{"formula": "Sn2Si3GeSe12", "sg": "P1", "xc": "PBEsol", "energy of formation [eV/atom]": -0.30}
{"formula": "trigonal MgYNi2Si2", "sg": "P-3m1, #164", "xc": "BLYP", "remark": "doubtful: it includes the strain energy of another functional's geometry", "energy of formation [eV/atom]": -0.57}
{"formula": "monoclinic MgCd2STeSe", "sg": "C2/c, #15", "xc": "PBEsol", "energy of formation [eV/atom]": -0.62}
{"formula": "orthorhombic Li2RaGeTe2Se2", "sg": "Fmm2, #42", "xc": "MS0", "remark": "doubtful: it includes the strain energy of another functional's geometry", "energy of formation [eV/atom]": -1.07}